Computed values

crystal	symmetry	functional	result
B2O3	Ccc2	r2SCAN	net spin moment 0.00 μB per atom
InOCl	R$\bar{3}$m	HSEsol	heat of formation -1.48 eV/atom
LiBaN	P4$_{2}$/mmc	r2SCAN	net spin moment 0.00 μB per atom
LiRuF4	P21/c	a test of r²SCAN's magnetic order (no splitting calculated)	average altermagnetic spin splitting (HSE06) 0.000 eV